Computed values

crystal; system; theory; remark; intrinsic activation energy of the surface step, from the adsorbed reactant [eV]
reaction Ru(cyclo[C(C(CH3)2)CHCHC(CH3)CHCH])(tmm)* → Ru(tmm)* + cyclo[C(C(CH3)2)CHCHC(CH3)CHCH]* on Ru(0001); tmm: trimethylenemethane; rev-vdW-DF2; this method missed its lab check; 0.81